Within PBEsol, K₃BrCl₂F₆ in C2/m is found to have a mean distance from Cl to its 2 nearest neighbours of 1.869 Å and a mean distance from Br to its 2 nearest neighbours of 1.973 Å.
Within r²SCAN, RbHgBiBr₃Cl₃ in P1 is found to have a mean distance from Cl to its 2 nearest neighbours of 2.785 Å.